Relaxed structures from a DFT study of the reaction I* + H* → HI(g) (recombinative desorption) at neighbouring atoms of two dimers in one row (Ge-I and Sn-H) on otherwise H-covered Ge(001)-2×1

They can include metastable forms and reference structures, such as a clean host or a free molecule. Learned potentials proposed many of the starting structures, and made any amorphous part.

A slab (Ge111H47ISn), relaxed in r2SCAN+rVV10 with the first 64 atoms held:
160
Lattice="16.001 0 0 0 16.001 0 0 0 25" pbc="T T F"
H 2 0.829 6
H 6 0.829 6
H 10.001 0.829 6
H 14.001 0.829 6
H 2 3.171 6
H 6 3.171 6
H 10.001 3.171 6
H 14.001 3.171 6
H 2 4.829 6
H 6 4.829 6
H 10.001 4.829 6
H 14.001 4.829 6
H 2 7.171 6
H 6 7.171 6
H 10.001 7.171 6
H 14.001 7.171 6
H 2 8.83 6
H 6 8.83 6
H 10.001 8.83 6
H 14.001 8.83 6
H 2 11.172 6
H 6 11.172 6
H 10.001 11.172 6
H 14.001 11.172 6
H 2 12.83 6
H 6 12.83 6
H 10.001 12.83 6
H 14.001 12.83 6
H 2 15.172 6
H 6 15.172 6
H 10.001 15.172 6
H 14.001 15.172 6
Ge 2 2 7
Ge 6 2 7
Ge 10.001 2 7
Ge 14.001 2 7
Ge 2 6 7
Ge 6 6 7
Ge 10.001 6 7
Ge 14.001 6 7
Ge 2 10.001 7
Ge 6 10.001 7
Ge 10.001 10.001 7
Ge 14.001 10.001 7
Ge 2 14.001 7
Ge 6 14.001 7
Ge 10.001 14.001 7
Ge 14.001 14.001 7
Ge 0 2 8.414
Ge 4 2 8.414
Ge 8.001 2 8.414
Ge 12.001 2 8.414
Ge 0 6 8.414
Ge 4 6 8.414
Ge 8.001 6 8.414
Ge 12.001 6 8.414
Ge 0 10.001 8.414
Ge 4 10.001 8.414
Ge 8.001 10.001 8.414
Ge 12.001 10.001 8.414
Ge 0 14.001 8.414
Ge 4 14.001 8.414
Ge 8.001 14.001 8.414
Ge 12.001 14.001 8.414
Ge 4.029 0.002 9.819
Ge 7.973 -0.001 9.826
Ge 12.03 -0.001 9.824
Ge 15.971 0.001 9.821
Ge 4.028 3.999 9.819
Ge 7.969 4.001 9.821
Ge 12.037 4 9.818
Ge 15.971 4 9.821
Ge 4.027 7.999 9.818
Ge 7.973 8.002 9.825
Ge 12.032 8.001 9.824
Ge 15.971 8 9.821
Ge 4.031 12.001 9.824
Ge 7.968 12.001 9.825
Ge 12.028 12.001 9.828
Ge 15.968 12.001 9.822
Ge 2 0.001 11.148
Ge 2 4.001 11.15
Ge 10.006 3.998 11.139
Ge 2 8 11.15
Ge 1.999 12 11.15
Ge 10.004 8.011 11.159
Ge 9.995 12.003 11.161
Ge 10.003 15.992 11.161
Ge 5.997 0.006 11.313
Ge 14.003 0.003 11.316
Ge 5.995 3.996 11.314
Ge 14.004 3.999 11.318
Ge 5.995 7.994 11.31
Ge 14.004 7.998 11.317
Ge 6 12.004 11.323
Ge 14.001 12.002 11.322
Ge 2.001 2 12.512
Ge 10.005 2.004 12.508
Ge 2.002 6 12.514
Ge 10.01 5.998 12.504
Ge 1.999 10 12.513
Ge 10 10.009 12.538
Ge 1.998 14.001 12.511
Ge 9.995 13.993 12.541
Ge 5.999 2.003 12.781
Ge 14.004 2.001 12.781
Ge 5.987 5.995 12.773
Ge 14.007 5.998 12.78
Ge 5.978 9.99 12.768
Ge 14.008 9.995 12.778
Ge 5.989 14.014 12.777
Ge 14.004 14.008 12.779
Ge 8.11 5.95 14.043
Ge 0.119 2.001 14.072
Ge 3.882 2 14.073
Ge 8.121 2.022 14.063
Ge 11.885 2.003 14.069
Ge 0.121 6 14.073
Ge 3.881 6 14.078
Ge 11.891 5.992 14.07
Ge 0.119 9.999 14.072
Ge 3.876 9.997 14.076
Ge 8.079 9.962 14.064
Ge 11.902 10.004 14.083
Ge 0.117 14.002 14.071
Ge 3.878 14.003 14.071
Ge 11.896 14.002 14.082
Ge 8.09 14.062 14.08
Ge 0.752 0.001 15.333
Ge 3.247 0.001 15.334
Ge 8.752 0.043 15.329
Ge 11.249 0.007 15.334
Ge 0.753 4 15.333
Ge 3.249 3.999 15.336
Ge 8.758 3.996 15.341
Ge 11.251 3.999 15.338
Ge 0.755 8 15.334
Ge 3.251 7.999 15.343
Ge 8.763 7.953 15.262
Ge 11.269 7.994 15.333
Ge 0.752 12.001 15.331
Ge 3.249 12.001 15.332
Ge 11.391 12.002 15.398
Sn 8.728 12.002 15.559
H 0.214 0.001 16.774
H 3.784 0 16.775
H 8.214 0.037 16.77
H 11.779 0.017 16.778
H 0.215 3.999 16.775
H 3.784 3.998 16.778
H 8.204 4.008 16.773
H 11.79 4.001 16.778
H 0.213 7.999 16.774
H 3.787 8.001 16.782
H 11.741 7.985 16.795
H 0.216 12 16.773
H 3.785 12.002 16.774
H 12.081 12.001 16.772
H 8.106 12.013 17.159
I 7.811 7.96 17.64
